Computed values

Fe2TiSb (Fm-3m), double counting: fixed, kelvin: 600 / PBEsol+DMFT at 600 K with a fixed double counting, paramagnetic / DMFT gap in the paramagnetic phase 0.0 eV / DMFT mass enhancement 2.6 / γ_DMFT per f.u. 55.1 mJ/(mol K²) / maximum persistent local moment μ_loc (one Cartesian component, paramagnetic DMFT) 0.8 μ_B / maximum DMFT instantaneous local moment √⟨m_z²⟩ 1.81 μ_B
monoclinic PdRhO4 (No. 10), double counting: following, kelvin: 600 / PBEsol+DMFT at 600 K, paramagnetic / DMFT gap in the paramagnetic phase 0.0 eV / DMFT mass enhancement 1.7 / γ_DMFT per f.u. 15.2 mJ/(mol K²) / maximum persistent local moment μ_loc (one Cartesian component, paramagnetic DMFT) 0.5 μ_B / maximum DMFT instantaneous local moment √⟨m_z²⟩ 1.39 μ_B